Calculated properties

Sn<sub>4</sub>AuIr, (101) slab, about 11 Å thick ({111} on the underlying cubic axes), with In for the outermost Sn / DFT-r2SCAN / DOS within ~0.2 eV of E<sub>F</sub>: 0.472 states/eV per atom
Si<sub>3</sub>Ge<sub>4</sub> (C2/m, #12) / DFT-PBEsol / enthalpy of formation: 0.02 eV per atom